Calculated properties

Crystal  Space group  Theory  Result
Ra₂CeAg₅S₆  C2/m  r²SCAN  principal component of the electric field gradient at the radium site 4.96 ×10²¹ V/m²; radium electric field gradient (EFG) asymmetry parameter 0.44
SrPdTeO$_{6}$  P312  r²SCAN  principal component of the electric field gradient at the strontium site -6.52 ×10²¹ V/m²; strontium electric field gradient (EFG) asymmetry parameter 0.00; magnitude of e²qQ/h at the Sr site 48.1 MHz; highest NQR transition frequency for Sr 8.02 MHz; principal component of the electric field gradient at the tellurium site 5.25 ×10²¹ V/m²; tellurium electric field gradient (EFG) asymmetry parameter 0.00
ZrF$_{4}$  Ccce  r²SCAN+rVV10  principal component of the electric field gradient at the zirconium site 9.79 ×10²¹ V/m²; zirconium electric field gradient (EFG) asymmetry parameter 0.16; magnitude of e²qQ/h at the Zr site 41.6 MHz; highest NQR transition frequency for Zr 12.4 MHz; principal component of the electric field gradient at the fluorine site 6.95 ×10²¹ V/m²; fluorine electric field gradient (EFG) asymmetry parameter 0.82
Na$_{5}$MoO$_{5}$  C2/m  r²SCAN+U  principal component of the electric field gradient at the molybdenum site 15.3 ×10²¹ V/m²; molybdenum electric field gradient (EFG) asymmetry parameter 0.34; magnitude of e²qQ/h at the Mo site 8.14 MHz; highest NQR transition frequency for Mo 2.39 MHz